Computed values

Q: What does HSE06 give for a neutral Ti monovacancy (VTi) (site 1 of 3) in Ti3Si5C8 (Pm, no. 6) (32-atom supercell)?
A: The theoretical max. energy gap near EF is 0.811 eV and the theoretical ε(lowest unoccupied) − ε(highest occupied) is 0.811 eV.